When a Ti2ZrN3(10-10) slab (P-3m1, No. 164) (5.3 Å thin film) is calculated with DFT (r2SCAN), the E_surf is 2.7 J m⁻². When a B27 titanium monosilicide(001) slab (19.9 Å thin film) is calculated with DFT (r2SCAN) (remark: doubtful: it includes the strain energy of another functional's geometry), the E_surf is 2.6 J m⁻². When a Sn2Cr(0001) slab (P6_222, No. 180) (5.0 Å thin film) is calculated with PET-OMat-S (machine-learned potential), the E_surf is 0.4 J m⁻². When an InSc2N3(10-10) slab (P-3m1, No. 164) (11.3 Å thin film) is calculated with DFT (PBEsol) (remark: doubtful: it includes the strain energy of another functional's geometry), the E_surf is 2.9 J m⁻². We ran DFT (PBEsol) on a GaInAsSb(11-20) slab (R3m, No. 160) (6.5 Å thin film) and found that its E_surf is 0.5 J m⁻². When a zinc-blende ZnS(110) slab (F-43m, No. 216) (3.8 Å thin film) is calculated with MACE-MPA-0 (machine-learned potential), the E_surf is 0.3 J m⁻². We ran revPBE on a rutile hafnium(IV) oxide(110) slab (6.9 Å thin film) (remark: doubtful: it includes the strain energy of another functional's geometry) and found that its E_surf is 0.6 J m⁻². We ran DFT (PBE) on a tetragonal tin monophosphide(100) slab (11.6 Å thin film) and found that its E_surf is 0.5 J m⁻².